Simulation summary

| formula | symmetry | theory | theoretical energy band gap [eV] |
|---|---|---|---|
| AlPt5P | P4/mmm | HSE06 | 0.00 |